Simulation summary

AgNb(AsO4)2 (P-3m1) by r²SCAN -> crystallographic density D_x 4.76 g/cm^3
ScPtIn (Pnma) by r²SCAN -> average partial charge on scandium by Bader partitioning 1.63 e, average partial charge on platinum by Bader partitioning -1.87 e, average partial charge on indium by Bader partitioning 0.24 e
Sr2SnGeSe4 (P2/m) by r2SCAN+rVV10 shifted to the HSE06 gap -> refractive index along c* at a wavelength of 589 nm 3.27, refractive index along the b axis at 589 nm 3.50, n_a(589 nm) 3.50
CaAuO2 (C2/m) by r²SCAN -> electron effective mass at 7° from [101] 0.27 m_0, m_e* along b 0.42 m_0, electron effective mass at 30° from [10−1] 1.7 m_0
LaMgFeAl2 (P4/mmm) by r²SCAN -> resistivity–mean free path product along the worst axis 34.1 ×10⁻¹⁶ Ω m²
Ag2TaV2S6 (P-1) by r²SCAN -> principal EFG component V_zz at the Ag site 11.8 ×10²¹ V/m², Ag quadrupolar asymmetry parameter η_Q 0.97, principal EFG component V_zz at the Ta site -8.14 ×10²¹ V/m², Ta quadrupolar asymmetry parameter η_Q 0.79, magnitude of C_Q(Ta) 624 MHz, highest zero-field quadrupole resonance frequency of the Ta nuclei 125 MHz
Ca3PdBi3 (C2/m) by r2SCAN+rVV10 -> enthalpy of formation -0.83 eV per atom
Sr4Ir (I4_1/amd) by r²SCAN -> average partial charge on strontium by Bader partitioning 0.76 e, average partial charge on iridium by Bader partitioning -3.01 e